Calculated properties

r2SCAN+rVV10 run on amorphous SiO2 surface bearing 4.1 OH per square nanometre, etch step (*O)3Si(OH) + HF(g) + NH3(g) → (*O)2SiF(OH) + *OH + NH3(g) (HF breaking the Si-O back bond, with NH3 as the proton's relay), at a site where one Si atom starts bonded to O at 1.60, O at 1.63, O at 1.64, O at 1.64 Å, 1.45 nm² cell (remark: this method missed its lab check on barriers; a better way to the gas may need less; a higher saddle may lie on the way; one patch of a glass that a learned potential made; one site of one small amorphous model; the saddle covers only a later part of the step; the surface is metastable, as it has a lower form) finished: overall barrier (largest rise from any state to a later one, desorption included) = 0.91 eV